Computed values

Crystal  System  Theory  Remark  Result
otherwise H-covered Si(001)-(2×1) with SB steps (rebonded)  reaction SiH3Cl(g) → SiH2Cl* + H* (dissociative adsorption) at two neighbouring rebonded atoms at a step's foot (bare Si and bare Si), cell cross-section 4.73 nm² parallel to the surface  transition-state theory on r2SCAN+rVV10  this method missed its lab check on barriers; a barrierless path may exist  log10(rate/s⁻¹) per free site from the gas at 1 Torr, 400 °C 4.1; log10(rate/s⁻¹) per free site from the gas at 1 Torr, 600 °C 3.9; log10(rate/s⁻¹) per free site from the gas at 1 Torr, 800 °C 3.7; log10(rate/s⁻¹) per free site from the gas at 1 Torr, 1000 °C 3.7
silanol-terminated alpha-cristobalite SiO$_2$ (101) surface, 4.9 OH nm⁻², all single silanols  etch step (*NH)2(*O)SiF + H2O(g) → (*NH)(*O)SiF(OH) + *NH2 (H2O breaking the Si-N back bond; NH in place of two of the site's O neighbours), simulation cell with a 1.63 nm² cross-section parallel to the surface  transition-state theory on HSE06-D3(BJ)//r2SCAN+rVV10  r2SCAN+rVV10 missed its lab check on barriers  log10(rate/s⁻¹) per free site, from the gas at 1 Torr and 25 °C -12.1; log10(rate/s⁻¹) per free site, from the gas at 1 Torr and 250 °C -6.2; log10(rate/s⁻¹) per free site, from the gas at 1 Torr and 600 °C -3.0; log10 of the surface reaction rate constant in s⁻¹ at 25 °C, from the adsorbed state -11.1; log10 of the surface reaction rate constant in s⁻¹ at 250 °C, from the adsorbed state -1.2; log10 of the surface reaction rate constant in s⁻¹ at 600 °C, from the adsorbed state 4.1
otherwise H-covered 4H-SiC(000-1) with bilayer steps  reaction N2(g) → N2* (addition to dangling bonds; one N atom bonds to each site) at two neighbouring atoms of a step's edge (bare Si and bare Si), 2.62 nm² cell  transition-state theory on HSE06-D3(BJ)//r2SCAN+rVV10  r2SCAN+rVV10 missed its lab check on barriers; a spin crossing wasn't calculated; a structure isn't fully relaxed; its electronic state is in doubt  log10(rate/s⁻¹) per free site from the gas at 1 Torr, 1100 °C 3.3; log10(rate/s⁻¹) per free site from the gas at 1 Torr, 1350 °C 3.4; log10(rate/s⁻¹) per free site from the gas at 1 Torr, 1600 °C 3.5
Cl-terminated Ge(100)-(2×1) (one Cl per dimer atom)  etch step (*Ge)2(*GeCl)GeCl + HF(g) → (*Ge)2GeClF + *GeHCl (HF breaking the Ge-Ge dimer bond), computational cell spanning 1.28 nm² in the surface plane  transition-state theory on HSE06-D3(BJ)//r2SCAN+rVV10  r2SCAN+rVV10 missed its lab check on barriers  log10(r/s⁻¹) for barrier crossing per vacant site from the gas at 1 Torr and 25 °C -20.2; log10(r/s⁻¹) for barrier crossing per vacant site from the gas at 1 Torr and 250 °C -10.2; log10(r/s⁻¹) for barrier crossing per vacant site from the gas at 1 Torr and 600 °C -4.8; log10 k (k in s⁻¹, reaction from the adsorbed state, 25 °C) -12.6
MgO(111) hydroxylated to 13.1 bridging OH per nm²  reaction O-Mg(C5H5)* + H2O → O-Mg(OH)* + CpH (co-reactant's ligand exchange; following O-H* + MgCp2 → O-Mg(C5H5)* + CpH; the grafted Mg is bonded to one O and two OH of the surface), cell cross-section 0.91 nm² parallel to the surface  transition-state theory on HSE06-D3(BJ)//r2SCAN+rVV10  r2SCAN+rVV10 missed its lab check on barriers; a lower path may exist; the products lie above the transition state  log10(rate/s⁻¹) per free site from the gas at 1 Torr, 100 °C -1.5; log10(rate/s⁻¹) per free site from the gas at 1 Torr, 200 °C -0.7; log10(rate/s⁻¹) per free site from the gas at 1 Torr, 300 °C -0.1; log10(rate/s⁻¹) per free site from the gas at 1 Torr, 400 °C 0.3; log10 of the surface reaction rate constant in s⁻¹, starting from the adsorbed state, at 100 °C 0.3; log10 of the surface reaction rate constant in s⁻¹, starting from the adsorbed state, at 200 °C 3.0
H-passivated Si$_{0.75}$Ge$_{0.25}$(001)-2×1, except at the reaction site, pseudomorphic to Si with −1.0% in-plane strain  reaction SiHCl3(g) → SiHCl2* + Cl* (dissociative adsorption) at the two atoms of one dimer (bare Si and bare Si), cell cross-section 2.36 nm² parallel to the surface  transition-state theory on ωB97M-V//r2SCAN+rVV10  r2SCAN+rVV10 missed its lab check on barriers; one random arrangement of the alloy  log10(rate/s⁻¹) per free site from the gas at 1 Torr, 400 °C 2.4; log10(rate/s⁻¹) per free site from the gas at 1 Torr, 600 °C 2.2; log10(rate/s⁻¹) per free site from the gas at 1 Torr, 800 °C 2.1; log10(rate/s⁻¹) per free site from the gas at 1 Torr, 1000 °C 2.0; log10 of the surface reaction rate constant in s⁻¹, starting from the adsorbed state, at 400 °C 10.2; log10 of the surface reaction rate constant in s⁻¹, starting from the adsorbed state, at 600 °C 10.6
(2×2) reconstruction of clean GaAs(111)B  reaction AsH3(g) → AsH2* + H* (dissociative adsorption) at two atoms of one trimer (bare As and bare As), cell cross-section 1.66 nm² parallel to the surface  transition-state theory on r2SCAN+rVV10  this method missed its lab check on barriers  log10(rate/s⁻¹) per free site from the gas at 1 Torr, 400 °C -10.5; log10(rate/s⁻¹) per free site from the gas at 1 Torr, 550 °C -8.0; log10(rate/s⁻¹) per free site from the gas at 1 Torr, 700 °C -6.2; log10 of the surface reaction rate constant in s⁻¹, starting from the adsorbed state, at 400 °C -2.8; log10 of the surface reaction rate constant in s⁻¹, starting from the adsorbed state, at 550 °C 0.0
β-Si$_3$N$_4$(0001) surface terminated with 6.0 F and 6.0 NH per nm²  ligand transfer F* + HCl → Cl* + HF, which hands Cl to a top Si atom (originally bonded to 3 N and 1 F), simulation cell with a 1.50 nm² cross-section parallel to the surface  transition-state theory on ωB97M-V//r2SCAN+rVV10 with a CCSD(T) cluster correction  r2SCAN+rVV10 missed its lab check on barriers  log10(rate/s⁻¹) per free site, from the gas at 1 Torr and 150 °C -23.6; log10(rate/s⁻¹) per free site, from the gas at 1 Torr and 250 °C -18.6; log10(rate/s⁻¹) per free site, from the gas at 1 Torr and 350 °C -15.2; log10 of the surface reaction rate constant in s⁻¹ at 150 °C, from the adsorbed state -17.0; log10 of the surface reaction rate constant in s⁻¹ at 250 °C, from the adsorbed state -11.6; log10 of the surface reaction rate constant in s⁻¹ at 350 °C, from the adsorbed state -7.9